{"formula": "Ba6S5Te", "sg": "C2/m", "case": "applied [001]–[010] shear of +4.5%", "xc": "TASK", "calculated smallest direct gap [eV]": 3.487}
{"formula": "ordered WAl0.5Ga0.5S4", "sg": "Cm", "case": "applied [010]–[100] shear of +4.5%", "xc": "HSE06 hybrid DFT", "calculated smallest direct gap [eV]": 1.027}
{"formula": "BaO", "sg": "P6_3/mmc", "xc": "LDA (VWN)", "calculated smallest direct gap [eV]": 2.030, "expt.": "BaO (NaCl type, Fm-3m): smallest direct gap 3.98 eV (single crystal, 2 K, direct gap at X point)"}
{"formula": "MgCd4SeTe4", "sg": "Imm2", "xc": "DFT (PBEsol)", "calculated smallest direct gap [eV]": 0.794}
{"formula": "ordered In0.25Ga0.5Al0.25P", "sg": "I-4", "xc": "GW (G0W0@PBEsol)", "calculated smallest direct gap [eV]": 2.270}
{"formula": "InGa6P5As2", "sg": "R3m", "case": "uniaxial strain ∥ [11-20]: -2.25%", "xc": "DFT-LDA", "remark": "doubtful: the gap is so narrow that the bands may be crossed or inverted", "calculated smallest direct gap [eV]": 0.125}
{"formula": "RbCdYBr5Cl", "sg": "P1", "case": "+2% uniaxial strain along [001]", "xc": "r2SCAN meta-GGA", "calculated smallest direct gap [eV]": 4.004}
{"formula": "double perovskite LiLa2NbO6", "case": "+1% equibiaxial strain in (001)", "xc": "HSE06 hybrid DFT", "calculated smallest direct gap [eV]": 5.139}
{"formula": "Ga5BN6", "sg": "P3m1", "xc": "r2SCAN meta-GGA", "calculated smallest direct gap [eV]": 2.437}
{"formula": "KYF4", "sg": "P4/mmm", "xc": "r2SCAN meta-GGA", "calculated smallest direct gap [eV]": 7.732}
{"formula": "ordered Mg2In0.5Ga0.5PN4", "sg": "Pm", "xc": "HSE06 hybrid DFT", "calculated smallest direct gap [eV]": 3.639}
{"formula": "Be2Cd2ZnHgS6", "sg": "Cm", "xc": "BEEF-vdW", "calculated smallest direct gap [eV]": 1.330}
{"formula": "Ba2ZnWO6", "sg": "Fm-3m", "case": "biaxially strained by +3.6% in the (110) plane, cell otherwise fixed", "xc": "DFT (PBEsol)", "calculated smallest direct gap [eV]": 2.995}
{"formula": "As2SSe2", "sg": "C2/m", "xc": "GW (G0W0@r2SCAN)", "calculated smallest direct gap [eV]": 1.241}
{"formula": "ordered BaS0.2Se0.8", "sg": "Immm", "xc": "DD-PBE0", "calculated smallest direct gap [eV]": 3.399}
{"formula": "Zn2TiGeO6", "sg": "R3", "xc": "HSE06 hybrid DFT", "calculated smallest direct gap [eV]": 4.777}
{"formula": "ordered In0.25Ga0.25Al0.5P0.5Sb0.5", "sg": "P2", "case": "+1.2% equibiaxial strain in (001)", "xc": "r2SCAN meta-GGA", "calculated smallest direct gap [eV]": 0.597}
{"formula": "FrLaS2", "sg": "P6_3/mmc", "xc": "HSEsol", "calculated smallest direct gap [eV]": 3.489}
{"formula": "ordered Rb0.5Li0.5AgTe", "sg": "P-3m1", "xc": "B1WC", "calculated smallest direct gap [eV]": 1.529}
{"formula": "LuScTe2BrCl", "sg": "Pmm2", "xc": "r2SCAN+rVV10", "calculated smallest direct gap [eV]": 1.168}
{"formula": "MgCd2S3", "sg": "P-3m1", "xc": "DFT-LDA", "calculated smallest direct gap [eV]": 1.294}
{"formula": "ZnSeF", "sg": "C2", "xc": "HSE06 hybrid DFT", "calculated smallest direct gap [eV]": 2.975}
{"formula": "MgHg4S4Se", "sg": "R3m", "case": "+1.6% biaxial strain in the (0001) plane", "xc": "HSE06 hybrid DFT", "calculated smallest direct gap [eV]": 0.728, "energy relative to the unstrained cell [meV/atom]": 4.103, "mean in-plane stress, positive in tension [GPa]": 1.569}
{"formula": "ZrGe2O6", "sg": "P-31m", "xc": "HSE06 hybrid DFT", "calculated smallest direct gap [eV]": 5.499}